First-principles data

## PbFrI3 (Pnma, No. 62)
r2SCAN+rVV10 results
energy of formation: -1.2 eV/atom

## olivine-type LuNaSiO4
DFT-HSE06 results
theoretical least direct gap: 6.14 eV
density: 5.40 g/cm³
energy above competing phases: -28 meV/atom

## W2CoB2 (Immm)
DFT-r2SCAN results
shear modulus: 228 GPa
Young's modulus: 564 GPa

## TiNiSi-type SnPtLa (Pnma, No. 62)
DFT-PBE results
shear modulus: 33 GPa
Young's modulus: 88 GPa

## LuAlB4 (Cmmm)
DFT-PBE results
theoretical band gap: 0.0 eV

## cobalt monophosphide (Pnma, No. 62)
DFT-r2SCAN results
net moment: 0.1 μB/atom

## LaAlSi2 (P-3m1)
DFT-r2SCAN results
density: 4.24 g/cm³
energy above competing phases: -5 meV/atom
cohesive energy: 4.78 eV/atom
states at Fermi level: 0.29 per eV per atom

## FeV4P (I422, No. 97)
DFT-r2SCAN results
largest atomic moment: 1.37 μB
magnetisation: 0.00 T
size of the spin polarisation at Fermi level: 0.0 %
lead of parallel spins over the best other order: -23.3 meV per magnetic atom

## RhRu2V (Cmcm, No. 63)
DFT-r2SCAN results
volume: 13 Å³/atom

## PdAlF5 (Imma), no spin
r2SCAN+rVV10 results
bulk modulus: 43 GPa

## HfCu2BaSe4 (C2/m, No. 12)
r2SCAN+rVV10 results
volume: 23 Å³/atom

## HgAgAsTe3 (Cc, No. 9)
r2SCAN+rVV10 results
shear modulus: 15 GPa
Young's modulus: 38 GPa